First-principles data

formula; symmetry; case; method; remark; result
wurtzite GaN; P63mc; S on N's site next to interstitial H; r2SCAN; -; charge-state transition level (2+/0) referenced to the VBM 1.59 eV
cubic gold niobium telluride (Au₃NbTe₄); P4̄3m; niobium-site cobalt; HSE06; -; "charge-state transition level (0/-) referenced to the VBM 0.18 eV; charge-state transition level (0/-) under the CBM 1.39 eV; charge-state transition level (-/3-) referenced to the VBM 0.61 eV; charge-state transition level (-/3-) under the CBM 0.97 eV"
monoclinic Bi₁₀O₁₂(SeO₄)₃; C2; hydrogen interstitial; HSE06; -; "charge-state transition level (+/-) referenced to the VBM 1.95 eV; charge-state transition level (+/-) under the CBM 1.96 eV"
rhombohedral Li₂ScIO₆; R3; scandium-site chromium; DD-RSH-CAM; -; "charge-state transition level (0/3-) referenced to the VBM 5.61 eV; charge-state transition level (0/3-) under the CBM 0.91 eV"
tetragonal tin(II) oxysulfate; P4̄2₁c; tin-site neodymium, site 8e at 0.01 0.16 0.13; HSE06; 4f levels left out; "charge-state transition level (+/3-) referenced to the VBM 3.43 eV; charge-state transition level (+/3-) under the CBM 1.16 eV"
w-aluminum nitride; -; complex of aluminum-site yttrium and aluminum-site germanium; HSE06; "the host may rearrange around Ge_Al–Y_Al(-1); the host may rearrange around Ge_Al–Y_Al(-2); some electrons of Ge_Al–Y_Al(-2) may be the host's own; a lower state of Ge_Al–Y_Al(-2) may be missing"; "charge-state transition level (-/2-) referenced to the VBM 5.56 eV; charge-state transition level (-/2-) under the CBM 0.04 eV"
AgAlSeS; Cc; Se vacancy; DD-RSH-CAM; -; "charge-state transition level (2+/0) referenced to the VBM 1.41 eV; charge-state transition level (2+/0) under the CBM 1.92 eV; charge-state transition level (0/-) referenced to the VBM 2.62 eV; charge-state transition level (0/-) under the CBM 0.70 eV; charge-state transition level (-/2-) referenced to the VBM 3.17 eV; charge-state transition level (-/2-) under the CBM 0.16 eV"
orthorhombic CdSbS₂Cl; Pnma; antimony-site tin; HSE06; -; "charge-state transition level (+/-) referenced to the VBM 0.90 eV; charge-state transition level (+/-) under the CBM 1.51 eV"
hexagonal Zr₂N₂Se; P6₃/mmc; selenium on the nitrogen site; HSE06; -; "charge-state transition level (+/0) referenced to the VBM 1.14 eV; charge-state transition level (+/0) under the CBM 0.01 eV"
tetragonal Ba₂TeSe₂; I4/mmm; selenium-site chlorine; r²SCAN+rVV10 with HSE06 band edges; -; "charge-state transition level (+/0) referenced to the VBM 1.16 eV; charge-state transition level (+/0) under the CBM 0.81 eV; charge-state transition level (0/-) referenced to the VBM 1.20 eV; charge-state transition level (0/-) under the CBM 0.77 eV"
beta-Si3N4; P63/m; P on Si's site next to Si on N's site; HSE06; "some electrons of P_Si–Si_N(-3) may be the host's own; some electrons of P_Si–Si_N(-4) may be the host's own; P_Si–Si_N(-4) may not be converged; P_Si–Si_N can rearrange into a lower defect; the host may rearrange around P_Si–Si_N(-4)"; "charge-state transition level (3-/4-) referenced to the VBM 5.37 eV; charge-state transition level (3-/4-) under the CBM 0.40 eV"
orthorhombic barium titanium oxide (Ba₄Ti₃O₁₀); Fmm2; hydrogen interstitial; HSE06; -; "charge-state transition level (+/-) referenced to the VBM 3.27 eV; charge-state transition level (+/-) under the CBM 0.57 eV"